FrRu2O8 [R-3m, #166]; r2SCAN meta-GGA; calculated band gap including spin-orbit coupling 0.00 eV